Simulation summary

* W-Ru-Co compound WRu2Co [P4/mmm, tetragonal]: DFT (PBEsol) elastic stiffness c13 264.0 GPa, elastic stiffness c33 469.5 GPa, elastic stiffness c44 235.4 GPa, Drude plasma energy ħω_p averaged over directions 5.859 eV, ħω_p,ab 5.992 eV, intraband plasma frequency ωp (E ∥ c) 5.582 eV
* SrCu2Zn [R-3m]: DFT (PBEsol) elastic stiffness c13 20.00 GPa, elastic stiffness c33 82.59 GPa, elastic stiffness c44 13.23 GPa, Drude plasma energy ħω_p averaged over directions 6.113 eV, ħω_p,ab 6.950 eV, intraband plasma frequency ωp (E ∥ c) 3.938 eV
* InGaAlBSb4 [I-4, tetragonal]: DFT (PBEsol) elastic stiffness c13 43.06 GPa, elastic stiffness c33 87.35 GPa, elastic stiffness c44 41.39 GPa, Voigt-Reuss-Hill Poisson ratio ν_VRH 0.263, hardness (Vickers, empirical estimate) 4.996 GPa, longitudinal wave speed cL in a polycrystal 4.334 km/s
* Na3LiTe2 (sodium lithium telluride) [P-4m2, tetragonal]: DFT (PBEsol) elastic stiffness c13 14.02 GPa, elastic stiffness c33 36.62 GPa, elastic stiffness c44 10.15 GPa, Voigt-Reuss-Hill Poisson ratio ν_VRH 0.285, longitudinal wave speed cL in a polycrystal 3.410 km/s, S-wave velocity of the polycrystalline material 1.869 km/s
* Ir-Cu compound Ir3Cu [P4/mmm, tetragonal]: BEEF-vdW elastic stiffness c13 184.7 GPa, elastic stiffness c33 317.7 GPa, elastic stiffness c44 161.2 GPa, Voigt-Reuss-Hill Poisson ratio ν_VRH 0.263, longitudinal wave speed cL in a polycrystal 4.843 km/s, S-wave velocity of the polycrystalline material 2.745 km/s
* LaBiGa2O6 (lanthanum bismuth gallium oxide) [R3, rhombohedral]: DFT (PBEsol) elastic stiffness c13 81.34 GPa, elastic stiffness c33 232.9 GPa, elastic stiffness c44 69.55 GPa, Voigt-Reuss-Hill Poisson ratio ν_VRH 0.292, longitudinal wave speed cL in a polycrystal 5.526 km/s, S-wave velocity of the polycrystalline material 2.993 km/s
* Zr-Cr-Fe compound Zr2CrFe3 [R-3m, rhombohedral]: DFT (PBEsol) (remark: not the ground state) elastic stiffness c13 143.7 GPa, elastic stiffness c33 251.4 GPa, elastic stiffness c44 46.04 GPa, largest on-site spin moment 0.802 μ_B, Voigt-Reuss-Hill Poisson ratio ν_VRH 0.354, longitudinal wave speed cL in a polycrystal 5.819 km/s
* SrMg5P4 (strontium magnesium phosphide) [P-3m1, trigonal]: DFT (PBEsol) elastic stiffness c13 31.57 GPa, elastic stiffness c33 102.6 GPa, elastic stiffness c44 38.24 GPa, Voigt-Reuss-Hill Poisson ratio ν_VRH 0.262, longitudinal wave speed cL in a polycrystal 6.362 km/s, S-wave velocity of the polycrystalline material 3.613 km/s
* Li5PTe [P4/mmm, tetragonal]: DFT (PBEsol) elastic stiffness c13 22.79 GPa, elastic stiffness c33 61.83 GPa, elastic stiffness c44 44.45 GPa, Voigt-Reuss-Hill Poisson ratio ν_VRH 0.171, longitudinal wave speed cL in a polycrystal 5.221 km/s, S-wave velocity of the polycrystalline material 3.289 km/s
* ZnTl2SiP4 [I-42m, tetragonal]: rev-vdW-DF2 elastic stiffness c13 50.15 GPa, elastic stiffness c33 92.42 GPa, elastic stiffness c44 44.74 GPa, Voigt-Reuss-Hill Poisson ratio ν_VRH 0.278, longitudinal wave speed cL in a polycrystal 4.402 km/s, S-wave velocity of the polycrystalline material 2.440 km/s
* IrSF [P3m1, trigonal]: optPBE-vdW elastic stiffness c13 23.84 GPa, elastic stiffness c33 38.86 GPa, elastic stiffness c44 16.16 GPa, Voigt-Reuss-Hill Poisson ratio ν_VRH 0.251
* CdBePH [P3m1, trigonal]: DFT (PBEsol) elastic stiffness c13 46.06 GPa, elastic stiffness c33 66.26 GPa, elastic stiffness c44 26.34 GPa, Voigt-Reuss-Hill Poisson ratio ν_VRH 0.346, longitudinal wave speed cL in a polycrystal 4.487 km/s, S-wave velocity of the polycrystalline material 2.179 km/s
* ZrTeHCl [R3m, rhombohedral]: rVV10 elastic stiffness c13 11.00 GPa, elastic stiffness c33 41.04 GPa, elastic stiffness c44 8.54 GPa, Voigt-Reuss-Hill Poisson ratio ν_VRH 0.257
* Co-In compound CoIn2 [P4/mmm, tetragonal]: DFT (PBEsol) elastic stiffness c13 65.52 GPa, elastic stiffness c33 224.2 GPa, elastic stiffness c44 42.90 GPa, Voigt-Reuss-Hill Poisson ratio ν_VRH 0.281, longitudinal wave speed cL in a polycrystal 4.528 km/s, S-wave velocity of the polycrystalline material 2.497 km/s
* Mg-Ag-Zn compound MgAgZn2 [I-4m2, tetragonal]: r2SCAN meta-GGA elastic stiffness c13 74.96 GPa, elastic stiffness c33 80.27 GPa, elastic stiffness c44 39.63 GPa, Drude plasma energy ħω_p averaged over directions 7.502 eV, ħω_p,ab 7.698 eV, intraband plasma frequency ωp (E ∥ c) 7.092 eV
* GaAl4As4Sb [I-4m2]: DFT (PBEsol) elastic stiffness c13 50.04 GPa, elastic stiffness c33 100.1 GPa, elastic stiffness c44 47.21 GPa, Voigt-Reuss-Hill Poisson ratio ν_VRH 0.266, hardness (Vickers, empirical estimate) 5.620 GPa, longitudinal wave speed cL in a polycrystal 5.305 km/s
* MgAg2SnSe4 (magnesium silver tin selenide) [I-42m, tetragonal]: HSEsol elastic stiffness c13 46.33 GPa, elastic stiffness c33 66.56 GPa, elastic stiffness c44 20.16 GPa, Voigt-Reuss-Hill Poisson ratio ν_VRH 0.375, longitudinal wave speed cL in a polycrystal 3.690 km/s, S-wave velocity of the polycrystalline material 1.651 km/s
* LaScO3 (lanthanum scandium oxide) [P-6m2, hexagonal]: DFT (PBEsol) elastic stiffness c13 51.23 GPa, elastic stiffness c33 343.2 GPa, elastic stiffness c44 23.23 GPa, Voigt-Reuss-Hill Poisson ratio ν_VRH 0.356, longitudinal wave speed cL in a polycrystal 6.269 km/s, S-wave velocity of the polycrystalline material 2.965 km/s
* Ca-Cu-Zn compound CaCuZn2 [R3m, rhombohedral]: DFT (PBEsol) elastic stiffness c13 20.15 GPa, elastic stiffness c33 70.76 GPa, elastic stiffness c44 15.36 GPa, Drude plasma energy ħω_p averaged over directions 6.587 eV, ħω_p,ab 7.396 eV, intraband plasma frequency ωp (E ∥ c) 4.558 eV
* Hf-Rh-Ni-Zn compound HfRhNiZn [I-4m2, tetragonal]: DFT (PBEsol) elastic stiffness c13 167.2 GPa, elastic stiffness c33 242.6 GPa, elastic stiffness c44 90.79 GPa, Drude plasma energy ħω_p averaged over directions 4.809 eV, ħω_p,ab 2.859 eV, intraband plasma frequency ωp (E ∥ c) 7.283 eV
* K2CdSiSe4 [I-42m, tetragonal]: BEEF-vdW elastic stiffness c13 8.40 GPa, elastic stiffness c33 67.73 GPa, elastic stiffness c44 7.94 GPa, Voigt-Reuss-Hill Poisson ratio ν_VRH 0.276, longitudinal wave speed cL in a polycrystal 3.075 km/s, S-wave velocity of the polycrystalline material 1.712 km/s
* BeCd4S5 [I-4]: DFT (PBEsol) elastic stiffness c13 57.99 GPa, elastic stiffness c33 87.88 GPa, elastic stiffness c44 32.64 GPa, Voigt-Reuss-Hill Poisson ratio ν_VRH 0.344, longitudinal wave speed cL in a polycrystal 4.589 km/s, S-wave velocity of the polycrystalline material 2.235 km/s
* YNi2Ga [R-3m]: HSE06 hybrid DFT elastic stiffness c13 58.17 GPa, elastic stiffness c33 121.3 GPa, elastic stiffness c44 31.87 GPa, Voigt-Reuss-Hill Poisson ratio ν_VRH 0.306, longitudinal wave speed cL in a polycrystal 4.761 km/s, S-wave velocity of the polycrystalline material 2.519 km/s
* SrBePH [P3m1, trigonal]: DFT (PBEsol) elastic stiffness c13 32.56 GPa, elastic stiffness c33 105.5 GPa, elastic stiffness c44 61.79 GPa, Voigt-Reuss-Hill Poisson ratio ν_VRH 0.177, longitudinal wave speed cL in a polycrystal 6.349 km/s, S-wave velocity of the polycrystalline material 3.978 km/s